- La2Y2Sc2O9 (space group P3m1), on the lattice of La2Y2Lu2O9: HSEsol theoretical min. direct gap 4.464 eV
- SrTi2SnO6 (space group P4/mmm): DFT (r2SCAN) cell volume per atom 12.0 Å^3/atom
- ZrMoN2 (space group P-6m2): MACE-MPA-0 (machine-learned potential) (remark: doubtful: it relaxed to a cell whose proportions differ from the given one's by over 8%) cell volume per atom 11.2 Å^3/atom
- Mn2O3 (space group R-3c), spin-unpolarized: HSE03 theoretical E_gap 0.00 eV; vs measured: Mn2O3 (ζ, perovskite, P-1): band gap = 0.45 eV (direct)
- ZrS2 (space group Fm-3m): vdW-DF-cx cell volume per atom 20.1 Å^3/atom
- SbSeI (space group Pnma), -1.2% equibiaxial strain in (100): PBE+D3(BJ) maximum first-shell bond length around antimony 3.143 Å, εzz (z normal to the (100) plane) 0.841 %
- Zn2SeTe (space group P3m1), -2% equibiaxial strain in (10-10): PET-OMAD-S (machine-learned potential) energy relative to the unstrained structure 6.303 meV/atom, mean in-plane stress (negative in compression) -2.040 GPa
- diamond-cubic Ge: MACE-MPA-0 (machine-learned potential) empirical-model Hv 6.403 GPa, vL (polycrystal) 5.019 km/s, shear sound speed (polycrystalline) 2.867 km/s, θD^el 331.7 K; vs measured: Knoop hardness = 800 kgf/mm² (diamond, 298 K), longitudinal speed of sound = 5400 m/s, or 5.4 km/s (low frequency), transverse speed of sound = 3.1 km/s (293 K), Debye temperature = 374 K
- BaSrRu2O6 (space group Amm2), +1% equibiaxial strain in (010): DFT-PBE DOS within ~0.2 eV of EF 0.621 states/eV per atom, energy relative to the unstrained structure 2.848 meV/atom, mean in-plane stress (negative in compression) 3.266 GPa
- InGa2N3 (space group I-4m2), -2% equibiaxial strain in (001): DFT-PBEsol (remark: without LO-TO splitting) ω_max(Γ) 668 cm⁻¹
- Hg2Cd2S3Se (space group P3m1), -1% biaxial strain in the (11-20) plane: DFT (r2SCAN) theoretical E_gap 0.15 eV
- Hf3ZrO8 (space group P-4m2), -1.5% equibiaxial strain in (100): HSE06@PBE theoretical min. direct gap 6.267 eV
- In5GaS6, 2D form: DFT-PBE (remark: doubtful) CBM depth below vacuum 4.41 eV
- WGeO4 (space group P2/c): r2SCAN+rVV10 cell volume per atom 13.5 Å^3/atom
- Cd3ZnS3Se (space group R3m), +1.6% biaxial strain in the (10-10) plane: DFT-PBEsol lattice parameter c 10.20 Å, ρ_calc 4.922 g/cm3, average nearest-neighbour interatomic distance 2.436 Å, shortest Se–neighbor distance in the first coordination shell 2.470 Å, maximum first-shell bond length around selenium 2.617 Å, εzz (z normal to the (10-10) plane) -1.673 %
- ZrHf4N5 (space group R-3m): MACE-MPA-0 (machine-learned potential) cell volume per atom 11.8 Å^3/atom